Computed values

Calculations on hexagonal CSi3 (P-6m2, hexagonal) with BEEF-vdW yield an average DOS within approximately ±0.4 eV of the Fermi level of 0.128 states/eV per atom.
Calculations on monoclinic BaIrOS (P21/m, monoclinic) with DFT-PBEsol yield an average DOS within approximately ±0.4 eV of the Fermi level of 0.362 states/eV per atom and a maximum phonon frequency at Γ (simulation cell) of 539.0 1/cm.